| Crystal | System | Method | Remark | Modification-induced vacuum level shift, measured against the potential deep inside the slab [eV] |
|---|---|---|---|---|
| Si(110) bearing one H per top Si atom, following adsorption of 4.8 HF per nm² | 1.25 nm² supercell | r2SCAN+rVV10 | a rebuilt layer, which a real surface needn't reach; this method missed its lab check on level shifts | 0.61 |
| β-Si₃N₄(0001) terminated by 6.0 NH₂ and 6.0 NH per nm², after substitution of 4.0 NH₂ per nm² by Cl | 1.50 nm² supercell | RPBE//r2SCAN+rVV10 | - | 1.54 |
| InP(110) slab with 8.2 HCl per nm² adsorbed on its originally bare surface | 1.47 nm² supercell | r2SCAN+rVV10 | a rebuilt layer, which a real surface needn't reach; this method missed its lab check on level shifts | 0.80 |
| rearranged F-containing amorphous Al₂O₃ after adsorption of 5.4 HF/nm² | 1.11 nm² supercell | HSE06//r2SCAN+rVV10 | a rebuilt layer, which a real surface needn't reach; one patch of a glass that a learned potential made | -0.81 |